{"compound": "orthorhombic Sn2TeS", "space_group": "Pmn2_1", "system": "temperature: 900, bands: hse06, carriers: holes, doping: 19", "method": "r2SCAN's bands fitted to HSE06's (with spin-orbit coupling)", "band gap of the bands used, in HSE06 with spin-orbit coupling [eV]": 0.80}
{"compound": "orthorhombic Li2Ba3Fe4As6", "space_group": "Immm", "method": "r²SCAN", "calculated least direct gap [eV]": 0.48}
{"compound": "monoclinic Ca3Ta2Nb2O8F2", "space_group": "P2_1/m", "method": "r²SCAN", "shear modulus [GPa]": 80, "Young's modulus [GPa]": 204}
{"compound": "tetragonal Li3Y4MgSn4Bi4", "space_group": "P-4m2", "method": "r2SCAN+rVV10", "density [g/cm³]": 7.01, "energy above competing phases [meV/atom]": 65, "cohesive energy [eV/atom]": 3.70, "states at Fermi level [per eV per atom]": 0.40}
{"compound": "monoclinic Sc4SbI5", "space_group": "C2/m", "method": "GGA-PBEsol", "density [g/cm³]": 5.24, "energy above competing phases [meV/atom]": 69, "states at Fermi level [per eV per atom]": 0.49}
{"compound": "rhombohedral GaGePN4", "space_group": "R3", "method": "r²SCAN", "calculated band gap [eV]": 3.76}
{"compound": "tetragonal ScNb3O8", "space_group": "P-4m2", "method": "r²SCAN", "density [g/cm³]": 4.98, "energy above competing phases [meV/atom]": 83, "cohesive energy [eV/atom]": 6.83, "states at Fermi level [per eV per atom]": 0.17}
{"compound": "Sb2TeSe2", "space_group": "R-3m", "method": "AMSET (on r2SCAN's bands)", "mobility of electrons in the photodiode [cm²/(V s)]": 295.9, "mobility of holes in the photodiode [cm²/(V s)]": 128.6}
{"compound": "YBiTe3", "space_group": "R-3m", "system": "temperature: 300", "method": "derived from AMSET without the carriers' screening of phonons (r2SCAN's bands fitted to HSE06's, with spin-orbit coupling), and from the phonons' Boltzmann equation (r2SCAN+rVV10)", "peak figure of merit with holes at 600 K for the lattice scaled from 300 K": 0.29}
{"compound": "tetragonal TbMoN3", "space_group": "I4_1", "method": "HSE", "remark": "4f levels left out", "calculated band gap [eV]": 1.70}
{"compound": "orthorhombic Fe2OF3", "space_group": "Amm2", "system": "temperature: 300, grain: 50", "method": "r2SCAN+U", "share of the heat-carrying phonons' scattering that is by four-phonon collisions at 300 K by the Boltzmann equation in r2SCAN+U [%]": 11.5, "free path beyond which half of the heat is carried at 300 K by the Boltzmann equation in r2SCAN+U [nm]": 10.8, "share of the lattice thermal conductivity in r2SCAN+U at 300 K that is left in grains of 50 nm [%]": 74}
{"compound": "trigonal Ca3La3Bi2Te4", "space_group": "P-3m1", "method": "rev-vdW-DF2", "density [g/cm³]": 6.04, "energy above competing phases [meV/atom]": 15, "states at Fermi level [per eV per atom]": 0.25}
{"compound": "hexagonal FeAlBP3O12", "space_group": "P6_3", "method": "r2SCAN+U", "volume [Å³/atom]": 11.1}
{"compound": "triclinic Be4Si11H21", "space_group": "P-1", "method": "r²SCAN", "volume [Å³/atom]": 16.4}
{"compound": "orthorhombic ThV4O12", "space_group": "Pbcn", "method": "r²SCAN", "volume [Å³/atom]": 17.8}
{"compound": "(102) tetragonal RbCu2SiS2F3 surface", "space_group": "P-4", "method": "r²SCAN", "remark": "may be polar", "surface energy [J/m2]": 0.26}